formula	symmetry	method	remark	result
Cs2RbAlCl6	Fm-3m	HSE06+BSE	-	E_B of the lowest-lying direct exciton 1.301 eV; refractive index n at 589 nm with electron-hole interaction 1.736
K2Pd3Te4	Fmmm	LDA	doubtful: it relaxed to a cell whose proportions differ from the given one's by over 8%	atomic volume 26.9 Å³/atom
GeLiP	#156	PBEsol	without LO-TO splitting	highest optical phonon frequency at Γ 364 1/cm
Cu2FeNi	#119	PBEsol	-	lowest optical phonon frequency at Γ (imaginary shown as negative) 195.6 1/cm